Computed values

Compound & Space group & Theory & Remark & Result \\
\hline
Ta$_{2}$CaSrN$_{2}$O$_{4}$ & Pm, no. 6 & AM05 & doubtful: the cell and its end members may not have kept one structure & ΔH$_{mix}$ relative to SrTaNO$_{2}$ (Pmc21) and CaTaNO$_{2}$ (Pmc21) 7.993 meV/atom \\
TiWCu & P4/nmm & r2SCAN+D3(BJ) & - & mean atomic volume 14 Å³ per atom \\
Ti$_{4}$O$_{5}$ & I4/m, no. 87 & GFN1-xTB (tight binding) & - & DOS within ~0.4 eV of E$_{F}$ 2.155 states/eV per atom \\
HgMg$_{2}$Se$_{3}$ & Cc, no. 9 & MACE-MPA-0+D3(BJ) (machine-learned potential) & - & mean atomic volume 27 Å³ per atom \\